Calculated properties

When lattice diffusion of P in fcc Rh is calculated with DFT (PBEsol) (remark: the same calculation in r2SCAN missed its lab check), the energy barrier for migration of the pair formed by P on a Rh site and a Rh vacancy is 0.79 eV and the migration barrier of the P interstitial or interstitialcy is 2.21 eV.